{"compound": "Mo₃SCl₇", "space_group": "P3m1", "method": "r²SCAN+U+rVV10", "saturation magnetisation μ_0M_s [T]": 0.13}
{"compound": "ReFeCa₂O₆", "space_group": "P2₁/c", "method": "r2SCAN", "saturation magnetisation μ_0M_s [T]": 0.31, "spin polarization at the Fermi level [%]": -100, "expt.": "saturation moment per atom 0.22 μB (double perovskite, 4.2 K, at 5 T)"}
{"compound": "RhFeSr₃O₇", "space_group": "I4mm", "method": "r2SCAN", "saturation magnetisation μ_0M_s [T]": 0.38, "spin polarization at the Fermi level [%]": -53}
{"compound": "CrCo₃O₈", "space_group": "C2/m", "method": "r²SCAN+U+rVV10", "saturation magnetisation μ_0M_s [T]": 0.29}
{"compound": "Mo₂VO₆", "space_group": "P4₂/mnm", "method": "r²SCAN+U", "saturation magnetisation μ_0M_s [T]": 0.59, "spin polarization at the Fermi level [%]": 100}